Simulation summary

DFT (PBEsol) predicts that Hg₃MnSe₄ (P4̄3m) (+1% biaxial strain in the (111) plane, other dimensions held) has a mean distance to the closest neighbouring atom of 2.572 Å, a shortest Mn–X distance (X in the first shell) of 2.507 Å and a longest Mn bond length in the first coordination shell of 2.512 Å.
DFT (PBEsol) predicts that Pt2RhCo4Ni (P4/mmm) has a min. optical phonon freq. at Γ (imag. as negative) of 96.10 cm^-1.
DFT (PBEsol) gives Pb2Mg3SnS6 (P3m1) a V/N of 21.2 Å^3/atom.
AM05 gives CuAu-I-type MnPt (+1% biaxial strain in the (100) plane) a largest local spin magnetic moment μ_spin of 3.451 Bohr magnetons. Measurements on unstrained MnPt (P4/mmm) find an ordered moment of 4.3 μB (for Mn, atomically ordered).